Computed values

r²SCAN+rVV10 predicts that tetragonal Sn₁₁Mg₄Te₁₆(101) surface [P4/mmm, No. 123] has a γ_surf of 0.35 J/m².

r²SCAN+rVV10 predicts that monoclinic MnAg₁₁GeAs₃Se₁₆(001) surface [Cm, No. 8] has a γ_surf of 0.27 J/m².

r2SCAN gives the (110) surface of Os2GeSi [P21] (remark: may be polar) a γ_surf of 2.11 J/m².

r2SCAN predicts that monoclinic ZrAs₂O₇(001) surface [P2₁, No. 4] has a γ_surf of 1.04 J/m².

r2SCAN gives cubic BePt₂Li(110) surface [Fm3̄m, No. 225] a γ_surf of 1.79 J/m².

r2SCAN predicts that the (01-18) surface of Hf4P2N3 [R-3m] has a γ_surf of 1.05 J/m².

r2SCAN predicts that cubic BiKO₃(210) surface [Pn3̄, No. 201] (remark: perhaps lowered by a distortion) has a γ_surf of 0.85 J/m².

r2SCAN gives tetragonal PtTa(101) surface [P4/mmm, No. 123] a γ_surf of 2.35 J/m².

r²SCAN+rVV10 predicts that orthorhombic CuBS₂(120) surface [Pna2₁, No. 33] has a γ_surf of 0.63 J/m².

r2SCAN gives hexagonal WZrGe₄(101̄2) surface [P6₄22, No. 181] a γ_surf of 1.19 J/m².

r2SCAN gives tetragonal IrPrSi(001) surface [P4/nmm, No. 129] a γ_surf of 0.50 J/m².

r2SCAN gives tetragonal NbCu₅Sm₂Ba₄O₁₄(001) surface [P4/mbm, No. 127] a γ_surf of 1.34 J/m².

r2SCAN predicts that orthorhombic Re₆Hf₂Y(310) surface [Cmcm, No. 63] has a γ_surf of 2.73 J/m².

r2SCAN gives monoclinic BeMg₁₆Ca₇F₄₈(100) surface [Cm, No. 8] a γ_surf of 0.67 J/m².

r2SCAN predicts that cubic Sn₂InNi₂₀B₆(110) surface [Fm3̄m, No. 225] (without spin polarization) has a γ_surf of 2.20 J/m².

r2SCAN gives cubic RuTeSe(110) surface [P2₁3, No. 198] a γ_surf of 1.19 J/m².

r²SCAN+rVV10 predicts that the (01-12) surface of In2ZrSe2 [P-3m1] has a γ_surf of 0.32 J/m².

r2SCAN predicts that the (211) surface of SrCoGa6 [P4/mmm] (no spin) has a γ_surf of 1.02 J/m².

r²SCAN+rVV10 predicts that orthorhombic WTl₂O₄(012) surface [P2₁2₁2₁, No. 19] has a γ_surf of 0.35 J/m².

r2SCAN predicts that tetragonal Zn₄Po₃Se(001) surface [I4̄2m, No. 121] has a γ_surf of 0.36 J/m².

r2SCAN gives orthorhombic GaVGe(001) surface [Fdd2, No. 43] a γ_surf of 1.54 J/m².

r²SCAN+rVV10 predicts that rhombohedral CrTlS₂(0001) surface [R3̄m, No. 166] has a γ_surf of 0.32 J/m².

r²SCAN+rVV10 predicts that trigonal Rh₁₂GaSb₁₁Se₁₂(101̄1) surface [P3, No. 143] has a γ_surf of 1.13 J/m².

r2SCAN gives orthorhombic PdBaCl₄(110) surface [Cmc2₁, No. 36] a γ_surf of 0.11 J/m².